PBEsol run on BaAg2SiS2Te2 [C2] finished: conduction-band effective mass = 0.46 m₀
MS-B86bl run on monoclinic Au5Ag2Cu [#12], Cu_i^{×} defect, 32-atom cell finished: average DOS within approximately ±0.4 eV of the Fermi level = 0.297 states/eV per atom
r²SCAN run on tetragonal Mn4Pd5Ag [#123], Fe_Mn defect (next to 1 Ag, 5 Mn and 8 Pd), 12.5% Fe (remark: not the ground state) finished: lattice parameter along the a axis = 3.155 Å, lattice parameter c = 15.23 Å, mean dopant-site bond length (CN = 14) = 2.847 Å, volumetric strain based on volume per atom = -0.668 %
PBEsol run on tetragonal YTaGe [#129] (remark: without LO-TO splitting) finished: highest phonon wavenumber at q = 0 (without LO–TO splitting) = 211 1/cm
PBEsol run on orthorhombic ordered In0.125Al0.875As [#25], Zn_In defect, 1 in 4 finished: substitution energy = 0.55 eV
MACE-MPA-0+D3(BJ) (machine-learned potential) run on monoclinic Rb2InGaAs2O [#8] finished: compression modulus = 34 GPa
r2SCAN+SOC run on Ta4CN [C2/m] finished: average DOS within approximately ±0.4 eV of the Fermi level = 0.368 states/eV per atom
r2SCAN+D3(BJ) run on orthorhombic ordered Mg0.5Cd0.5O [#59] finished: computed electronic band gap = 1.76 eV
r2SCAN+SOC run on MgGaNO [Pca21], (100) surface, 11.2 Å film finished: EA = 3.08 eV
RS-DDH run on PtS2O8 [C2/m], Al substituting for Pt, 1 in 4 finished: net μ_spin per cell = 1 μB, maximum spin magnetic moment on a single atom = 0.352 μB
r²SCAN run on tetragonal Hf2MoSi2 [#127], (100) surface plane, 6.6 Å film finished: average DOS within approximately ±0.2 eV of the Fermi level = 0.845 states/eV per atom
EV93 run on trigonal LaZrSbO6 [#149] finished: computed lowest direct bandgap = 3.824 eV
MACE-MPA-0 (machine-learned potential) run on tetragonal BaFe2C2 [#139], Fe_i^{×} defect, 25-atom cell, from the pure elements finished: E_form = 2.93 eV
r2SCAN+D3(BJ) run on triclinic ordered Hf0.5Zr0.5I0.5Br1.5Cl [#1] (remark: doubtful: the cells may differ in a second way, such as a distortion that only some of them made, so their differences needn't come from the stated change) finished: enthalpy of mixing ΔH_mix from the C2 end members HfZrI4Cl2 and HfZrBr4Cl2 = -3.697 meV per atom
PBEsol run on rhombohedral CaMgSc2Zn4 [#166] finished: formation energy = -0.24 eV/atom
r²SCAN run on hexagonal Zr3Ti3Sn2Si [#189], Sb_Sn defect, 25% Sb finished: lattice parameter along the a axis = 7.252 Å, lattice parameter c = 3.906 Å, mean dopant-site bond length (CN = 9) = 2.942 Å, volumetric strain based on volume per atom = -0.272 %